Computed values

Compound	Functional	Remark	Reaction energy (each species adsorbed separately) [eV]
the reaction BCl3* → BCl2* + Cl* on Ru(0001)	RPBE//rev-vdW-DF2	not checked against measurements	-0.89
BF₂* → BF* + F* on Mo(111)	r²SCAN+rVV10//rev-vdW-DF2	not checked against measurements	-0.29